At the r2SCAN level, the (111) facet of indium(III) arsenide (InAs) (space group F-43m) (21.2 Å slab, relaxed in the 1×1 cell, cut between atomic planes 2.65 Å apart, with In outermost on one side and As on the other, on the side cut with As outermost, for the In atom 0.83 Å below the outermost atom) (remark: may depend on the slab's thickness) shows a vertical shift from the bulk lattice site (positive towards the vacuum) of 0.05 angstrom, a displacement parallel to the surface from the ideal bulk site of 0.00 angstrom, a Bader charge of 0.79 e, a closest In-As contact of 2.628 angstrom and an atomic magnetic moment of 0.00 μ_B.

According to r2SCAN, the (100) surface of PtSi (space group Pnma) (MnP-type structure, axes b < a < c, 16.8 Å slab, relaxed in the 1×1 cell, cut between atomic planes 0.81 Å apart, with Si outermost on both sides, for the Pt atom 1.03 Å below the outermost atom) (remark: in r2SCAN the structure is unstable, or nearly so, even before it's strained) has a vertical shift from the bulk lattice site (positive towards the vacuum) of -0.05 angstrom, a displacement parallel to the surface from the ideal bulk site of 0.14 angstrom, a Bader charge of -1.43 e and a closest Pt-Si contact of 2.34 angstrom.

At the r2SCAN level, the (10-10) facet of cadmium selenide (CdSe) (space group P6₃mc) (wurtzite structure, 18.8 Å slab, relaxed in the 1×1 cell, cut between atomic planes 2.50 Å apart, with Cd and Se outermost on both sides, for the outermost Se atom) shows a vertical shift from the bulk lattice site (positive towards the vacuum) of 0.21 angstrom, a displacement parallel to the surface from the ideal bulk site of 0.18 angstrom, a Bader charge of -0.72 e and a closest Se-Cd contact of 2.529 angstrom.

At the r2SCAN level, the (10-11) surface of ZrB2 (space group P6/mmm) (AlB2-type structure, 17.4 Å slab, relaxed in the 1×1 cell, cut between atomic planes 1.45 Å apart, with B outermost on both sides, for the Zr atom 0.21 Å below the outermost atom) shows a vertical shift from the bulk lattice site (positive towards the vacuum) of 0.01 angstrom, a displacement parallel to the surface from the ideal bulk site of 0.03 angstrom, a Bader charge of 1.66 e and a closest Zr-B contact of 2.464 angstrom.

According to PBEsol, a kink in a close-packed, triangular-microfaceted step of type B bounding the (111) terrace of metallic rhodium (Rh) (space group Fm-3m) (unreconstructed, from the vicinal (17 19 9) surface with kinks 12.0 Å apart and terraces 7.7 Å wide, for the Rh atom with 6 neighbours within 3.20 Å) has a displacement Δz from the ideal bulk site along the outward normal of the vicinal surface of -0.15 angstrom, an average change from bulk in the lengths of bonds to neighboring atoms of -2.7 % and an occupied d-band center relative to the Fermi level of -2.19 eV.

At the r2SCAN level, a CuAu(110) slab (space group P4/mmm) (L10 structure, 17.1 Å slab, relaxed in the 1×1 cell, cut between atomic planes 1.42 Å apart, with Cu outermost on one side and Au on the other, on the side cut with Cu outermost, for the outermost Cu atom) shows a vertical shift from the bulk lattice site (positive towards the vacuum) of -0.22 angstrom, a displacement parallel to the surface from the ideal bulk site of 0.00 angstrom, a Bader charge of 0.26 e and a closest Cu-Au contact of 2.564 angstrom.

At the r2SCAN level, the (110) facet of zinc telluride (ZnTe) (space group F-43m) (19.5 Å slab, relaxed in the 1×1 cell, cut between atomic planes 2.16 Å apart, with Zn and Te outermost on both sides, for the Te atom 2.38 Å below the outermost atom) shows a vertical shift from the bulk lattice site (positive towards the vacuum) of -0.02 angstrom, a displacement parallel to the surface from the ideal bulk site of 0.02 angstrom, a Bader charge of -0.58 e and a closest Te-Zn contact of 2.584 angstrom.

According to r2SCAN+rVV10, the (0001) surface of WS2 (space group P63/mmc) (2H polytype, 25.0 Å slab, relaxed in the 1×1 cell, cut between atomic planes 3.12 Å apart, with S outermost on both sides, for the W atom 1.56 Å below the outermost atom) has a vertical shift from the bulk lattice site (positive towards the vacuum) of 0.00 angstrom, a displacement parallel to the surface from the ideal bulk site of 0.00 angstrom, a Bader charge of 1.42 e and a closest W-S contact of 2.406 angstrom.

At the PBEsol level, the [1-100]-oriented open step edge on the (0001) face of titanium (Ti) (space group P6₃/mmc) (unreconstructed, one layer high, from the vicinal (11-27) surface with terraces 5.1 Å wide, mean of two alternating steps, mean over the Ti atoms with 6 neighbours within 3.41 Å) shows a displacement Δz from the ideal bulk site along the outward normal of the vicinal surface of -0.26 angstrom, an average change from bulk in the lengths of bonds to neighboring atoms of -3.0 % and an occupied d-band center relative to the Fermi level of -0.86 eV.

At the PBEsol level, a kink in a step parallel to the [1-10] direction on the (110) facet of iridium (Ir) (space group Fm-3m) (unreconstructed, from the vicinal (10 11 -2) surface with kinks 10.8 Å apart and terraces 10.1 Å wide, for the Ir atom with 10 neighbours within 3.25 Å) shows a displacement Δz from the ideal bulk site along the outward normal of the vicinal surface of 0.02 angstrom, an average change from bulk in the lengths of bonds to neighboring atoms of -0.5 % and an occupied d-band center relative to the Fermi level of -3.43 eV.

According to r2SCAN, the (10-10) facet of silicon carbide (SiC) (space group P6₃mc) (wurtzite structure, 18.6 Å slab, relaxed in the 1×1 cell, cut between atomic planes 1.77 Å apart, with Si and C outermost on both sides, for the outermost C atom) has a vertical shift from the bulk lattice site (positive towards the vacuum) of -0.09 angstrom, a displacement parallel to the surface from the ideal bulk site of 0.07 angstrom, a Bader charge of -2.58 e and a closest C-Si contact of 1.725 angstrom.

According to r2SCAN, a Rh₂Si(100) slab (space group Pnma) (Co2Si-type structure, axes b < a < c, 16.4 Å slab, relaxed in the 1×1 cell, cut between atomic planes 0.72 Å apart, with Rh outermost on both sides, on one of the slab's two faces, for the Si atom 0.89 Å below the outermost atom) has a vertical shift from the bulk lattice site (positive towards the vacuum) of 0.48 angstrom, a displacement parallel to the surface from the ideal bulk site of 0.07 angstrom, a Bader charge of 0.88 e and a closest Si-Rh contact of 2.402 angstrom.